First-principles data

Crystal & Space group & Case & Theory & Magnetic ions' share of the states at the poorer edge of the gap by DMFT, taken as 0 if there is no gap or a wide band sets it [%] \\
\hline
Fe$_{3}$Pt$_{4}$Ag & P4/mmm & double counting: fixed, kelvin: 600 & r2SCAN+DMFT at 600 K with a fixed double counting & 0.00 \\
Mn$_{5}$GeSi$_{2}$ & Amm2 & double counting: fixed, kelvin: 600 & r2SCAN+DMFT at 600 K with a fixed double counting & 0.00 \\
Heusler Co$_{2}$FeSn & - & double counting: fixed, kelvin: 600 & r2SCAN+DMFT at 600 K with a fixed double counting & 0.00 \\
spinel iron orthogermanate & - & double counting: following, kelvin: 600 & PBEsol+DMFT at 600 K & 0.00 \\
Mn$_{3}$Fe$_{2}$Ge$_{3}$ & P6$_{3}$/mcm & double counting: fixed, kelvin: 600 & r2SCAN+DMFT at 600 K with a fixed double counting & 0.00 \\
Hf$_{3}$MnN & Cmcm & double counting: fixed, kelvin: 600 & r2SCAN+DMFT at 600 K with a fixed double counting & 0.00 \\
Mn$_{2}$As (dimanganese arsenide) & P4/nmm & double counting: fixed, kelvin: 600 & r2SCAN+DMFT at 600 K with a fixed double counting & 0.00 \\
K2NiF4-type Sr$_{2}$VO$_{4}$ & - & double counting: following, kelvin: 600 & r2SCAN+DMFT at 600 K & 0.00 \\
BiMgCrO5 & P21/c & double counting: following, kelvin: 600 & r2SCAN+DMFT at 600 K & 0.00 \\
FeAl$_{5}$ & I4/mcm & double counting: fixed, kelvin: 600 & r2SCAN+DMFT at 600 K with a fixed double counting & 0.00 \\
orthorhombic Fe3B & Pnma & double counting: fixed, kelvin: 600 & r2SCAN+DMFT at 600 K with a fixed double counting & 0.00 \\
Y$_{6}$MnBi$_{2}$ & P$\bar{6}$2m & double counting: fixed, kelvin: 600 & r2SCAN+DMFT at 600 K with a fixed double counting & 0.00 \\